First-principles data

rhombohedral BaCoZnAl (R3m) by r²SCAN => theoretical density 5.260 g/cc, average distance from each atom to its closest neighbor 2.651 Å, lattice parameter a 4.279 Å, mean bond length between the Co site and its 6 nearest neighbours 2.504 Å
monoclinic AgBiTe (C2/c) by r²SCAN => G_H 14.09 GPa, modulus of elasticity (Hill average) 35.29 GPa, Poisson's ratio from the Hill-averaged bulk and shear moduli 0.253, v_L (polycrystal) 2.294 km/s, isotropic aggregate V_S 1.320 km/s
SrS (Pm-3m), at 4.5 GPa by rSCAN => hole effective mass (harmonic mean over directions) 0.417 m₀
cubic Sc4SnTe3 (Pm-3m), in the Sc4GeTe3 lattice by WC => near-Fermi-level density of states (DOS, window half-width ≈ 0.2 eV) 0.455 states/eV per atom
InAu2Sb (P21/m), P21/m order with 60% unlike pairs by r²SCAN (remark: doubtful) => energy relative to the Pm ordering 5.064 meV per atom
orthorhombic Hf4InAl (Cmmm) by PET-MAD-S 1.6 (machine-learned potential) => frequency of the lowest Γ-point optical mode (negative values denote imaginary frequencies) 47.33 cm^-1
U3Si (Pm-3m) by HSE06 (remark: doubtful: it includes the strain energy of another functional's geometry) => formation energy -0.24 eV atom⁻¹ [experimental value: U3Si (I4/mcm): formation enthalpy -22 kcal/mol (298 K)]
monoclinic Y3PS2 (C2/m), C2/m site ordering by LDA (remark: doubtful: it includes the strain energy of another functional's geometry) => energy relative to the Immm ordering 2.143 meV per atom